Calculated properties

* Al4Ga4SeSTe10 (space group P1): GGA-PBEsol energy of mixing from Al2Ga2STe5 and Al2Ga2SeTe5 in the Cm structure -0.325 meV/atom